We ran the study of adsorption in HSE06+D4 (starting from r2SCAN's structures) on LiCuZnGeS₄(010) surface (Pc, no. 7) and found that its adsorption energy of CO by HSE06+D4 is -0.61 eV. When TlAlW₂O₈ (P3̄m1, no. 164) is calculated with HSE, the theoretical least direct gap is 5.94 eV and the theoretical band gap with spin-orbit coupling is 5.73 eV. We ran r²SCAN on C14 ScFe₂ and found that its density is 5.93 g/cm³, its energy above competing phases is 18 meV/atom, its cohesive energy is 4.60 eV/atom and its states at Fermi level is 0.69 per eV per atom. We ran HSE on ordered CdTe₀.₅Se₀.₅ (I4̄2d, no. 122) and found that its volume is 32.0 Å³/atom. When CaTi₂O₅ (P2₁, no. 4) is calculated with HSE, the volume is 11.2 Å³/atom. We ran r²SCAN on double perovskite Sr₂CdTeO₆ and found that its volume is 13.8 Å³/atom. When Mn₅Fe₂ (C2/c, no. 15) is calculated with r²SCAN, the largest atomic moment is 3.58 μB, the magnetisation is 0.00 T and the size of the spin polarisation at Fermi level is 0.00 %. We ran r²SCAN on Re₇CN₂ (P6̄m2, no. 187) and found that its shear modulus is 158 GPa and its Young's modulus is 416 GPa. When the (101) surface of NaCuAl2Te4 (I-4) is calculated with r2SCAN+rVV10, the surface energy is 0.37 J/m2. When Ti₆Nb₂C₇ (P4₃32, no. 212) is calculated with r²SCAN, the magnetic moment is 0.00 μB/atom. We ran r2SCAN+rVV10 on Na₄BC₁₁(BH₄)₂ (C2, no. 5) and found that its magnetic moment is 0.00 μB/atom. We ran r²SCAN on UZr₂C₃ (P3̄m1, no. 164) and found that its volume is 13.9 Å³/atom. When AgPdF₆ (P1̄, no. 2) is calculated with r²SCAN, the density is 5.13 g/cm³, the energy above competing phases is -55 meV/atom and the cohesive energy is 2.95 eV/atom. When NaGaSe₂ (I4/mcm, no. 140) is calculated with HSE, the theoretical band gap is 2.64 eV. When Ta₆Au₅C₄ (R3̄m, no. 166) is calculated with r²SCAN, the shear modulus is 85 GPa and the Young's modulus is 224 GPa. We ran r²SCAN on LiPt₂Zn (Fm3̄m, no. 225) and found that its shear modulus is 60 GPa and its Young's modulus is 161 GPa. Measurements on W (Im-3m) find a cohesive energy of 8.8 eV per atom (sublimation energy). Measurements on W (β (A15), Pm-3n) find a density of 19 g/cm³. When beta-W (spin polarization neglected) is calculated with r²SCAN, the density is 18.92 g/cm³, the cohesive energy is 7.86 eV/atom and the states at Fermi level is 0.302 per eV per atom. When NbW2Se2S3Cl (Pm) is calculated with r2SCAN+rVV10, the density is 7.12 g/cm³, the energy above competing phases is 26 meV/atom and the cohesive energy is 5.38 eV/atom. When NaTaNb₁₂O₃₃ (Amm2, no. 38) is calculated with r²SCAN (remark: with most of the surface rearranged), the share of the equilibrium shape on its main form of face is 77 %. When Nb5Pb2Te2 (Cmmm) is calculated with r2SCAN+rVV10, the theoretical band gap is 0.00 eV. We ran r²SCAN on Sc₄Ti₂₀N₁₃ (C2/m, no. 12) and found that its density is 4.77 g/cm³, its energy above competing phases is 47 meV/atom, its cohesive energy is 6.14 eV/atom and its states at Fermi level is 0.48 per eV per atom. We ran r²SCAN on LiZr₂N₃ (C2/m, no. 12) and found that its theoretical least direct gap is 1.14 eV. When CsV₄O₈ (Cm, no. 8) is calculated with r²SCAN, the largest atomic moment is 0.99 μB and the magnetisation is 0.28 T. When Ba₂HoGaSe₅ (P1̄, no. 2) is calculated with HSE, the volume is 29.7 Å³/atom.